DFT results

Crystal; Case; Functional; Remark; Electric quadrupole coupling constant C_Q of the O-17 nucleus [MHz]; η (EFG)
amorphous In-Ga-Zn oxide (In:Ga:Zn = 2:3:1); "O atom (bonded to 4 In; 2.94 Å from the defect) at an O vacancy (charge 0; the missing O was bonded to 2 In, 1 Ga and 1 Zn; nearest metals Ga at 1.6 Å, In at 1.7 Å, Zn at 2.1 Å, In at 2.5 Å and In at 3.5 Å)"; r²SCAN; "such values missed their lab check; a learned potential made the glass"; -2.22; 0.50